monoclinic ordered GaSb0.25As0.75 (Cm) (uniaxial strain ε = +3% along [001]) was studied in N12, where its calculated energy gap equals 0.00 eV. Measurements on GaSb0.25As0.75 (alloy, F-43m) find a band gap of 1.08 eV (film, 300 K, photoemission).